crystal	case	method	remark	bond length d(O-Zn) [angstrom]	interatomic distance of the O-Cl bond (substrate to adsorbate) [angstrom]	H···acceptor distance of the hydrogen bond accepted from O [angstrom]
hydroxylated wurtzite ZnO(0001), with 5.6 bridging OH per nm²	surface O atom (bonded to Zn, and to Cl of the adsorbate; accepting an H bond from O; 0.7 Å above the adsorbate-free surface's top heavy atom) beside reacted Cl2 (split into Cl (on Zn) and Cl (on O and Zn)), coverage 0.92 per nm²	r2SCAN+rVV10	the slab has an unscreened polarization field; other products may be lower	2.00	1.69	1.68